Calculated properties

r2SCAN run on Sr2CaMg9 (space group R-3m) finished: shear elastic modulus = 17.9 GPa, Young's modulus E = 44.8 GPa, Poisson's ratio ν = 0.25, crystal density = 2.07 g/cc, bulk modulus B = 29.9 GPa, A^U = 0.10
r2SCAN run on BaMgPd2Zn2 (space group P-3m1, #164) finished: shear elastic modulus = 22.0 GPa, Young's modulus E = 58.8 GPa, Poisson's ratio ν = 0.34, crystal density = 6.51 g/cc, bulk modulus B = 58.8 GPa, A^U = 0.37